How well do first-principles methods describe filled skutterudite CePt4Ge12?

Band gap. Measurements give 0 eV (filled skutterudite, a metal, no gap). Calculations give 0.00 eV with r²SCAN.